DFT results

According to PBEsol, a 2D sheet of ordered W0.5Mo0.5S2 (both in-plane lattice constants changed by +1.5%) has a lowest Γ-point phonon frequency excluding acoustic modes (imaginary reported as negative) of 139.7 1/cm.